DFT results

- N diffusion along the coincidence interface of Mo(110) with N-terminated WC-type TaN(0001), 15:14 coincidence cell, rotation angle 0.4°, TaN strained by 1.4% and -0.7%: PBEsol (remark: the same calculation in r2SCAN missed its lab check; an idealized interface) diffusion barrier of interstitial N along [-111] 2.35 eV, diffusion barrier of interstitial N along [1-12] 2.35 eV
- HfZrO4 (space group Pc), Al on Hf's site next to La on Hf's site, polar orthorhombic phase, Hf and Zr in alternate (001) planes, charge -1, spin 1/2, about C1 symmetry, nucleus: Hf with 7 O at 2.08 to 2.20 Å, 3.55 Å from the atom with the most spin: HSE06 (remark: this charge is never the stable one; the isotropic part lacks core polarization) ¹⁷⁷Hf HFC principal value A_ii (lowest in magnitude) -10.1 MHz, intermediate-magnitude principal value of the ¹⁷⁷Hf hyperfine tensor -10.9 MHz, principal component of A(¹⁷⁷Hf) with the largest absolute value -11.3 MHz
- amorphous In-Ga oxide (In:Ga = 2:1), O atom (bonded to 2 In and 1 Ga; to 3 In and 1 Ga without the defect; 2.95 Å from the defect) at an O vacancy (charge +2; the missing O was bonded to 1 In and 2 Ga; nearest metals Ga at 2.6 Å, In at 2.7 Å, In at 2.9 Å, Ga at 2.9 Å and Ga at 3.5 Å): HSE06 on r²SCAN geometries (remark: such values missed their lab check; a learned potential made the glass; includes a lasting rearrangement of the glass) ¹⁷O quadrupolar coupling constant C_Q 5.32 MHz
- non-crystalline In–Ga–Zn oxide with [In]:[Ga]:[Zn] = 3:1:1, O atom (bonded to 1 In, 1 Ga and 1 Zn; to 3 In and 1 Ga without the defect; 3.30 Å from the defect) at interstitial H (charge -1; as a hydroxyl; nearest metals Ga at 2.4 Å, Ga at 2.4 Å, In at 3.0 Å, In at 3.0 Å and Zn at 3.3 Å): r2SCAN (remark: such values missed their lab check; a learned potential made the glass; metals trap two of the electrons, and in HSE06 such forms are almost never as stable as charge +1; includes a lasting rearrangement of the glass) ¹⁷O quadrupolar coupling constant C_Q 5.55 MHz, asymmetry parameter η of the electric field gradient tensor 0.39